First-principles data

HgAgS (space group No. 12), (201) surface plane
functional: the study of adsorption in HSE06+D4 (starting from r2SCAN's structures)
ΔE_ads(CO) at the HSE06-D4 level: -0.22 eV

UKBr₆ (space group No. 148), (112̄0) surface plane
functional: the study of adsorption in HSE06+D4 (starting from r2SCAN+rVV10's structures)
ΔE_ads(CO) at the HSE06-D4 level: -0.30 eV

ordered Mg₀.₅Hg₀.₅Te (space group No. 122), (110) surface plane, slab: large
functional: the study of adsorption in HSE06+D4 (starting from r2SCAN+rVV10's structures)
ΔE_ads(CO) at the HSE06-D4 level: -0.50 eV

GaZnAgSe₃ (space group No. 8), (010) surface plane
functional: the study of adsorption in HSE06+D4 (starting from r2SCAN's structures)
ΔE_ads(CO) at the HSE06-D4 level: -0.42 eV

Mo2Be3B2 (space group Cmmm), (010) surface
functional: the study of adsorption in HSE06+D4 (starting from r2SCAN's structures)
remark: on one of two sides that nearly tie
ΔE_ads(CO) at the HSE06-D4 level: -1.36 eV

BiRbO₂ (space group No. 15), (010) surface plane
functional: the study of adsorption in HSE06+D4 (starting from r2SCAN+rVV10's structures)
ΔE_ads(CO) at the HSE06-D4 level: -0.61 eV

Sc₂CSe (space group No. 166), (101̄4) surface plane, slab: large
functional: the study of adsorption in HSE06+D4 (starting from r2SCAN's structures)
ΔE_ads(CO) at the HSE06-D4 level: -1.91 eV

La2Zn2O5 (space group Pnma), (100) surface
functional: the study of adsorption in HSE06+D4 (starting from r2SCAN's structures)
ΔE_ads(CO) at the HSE06-D4 level: -1.19 eV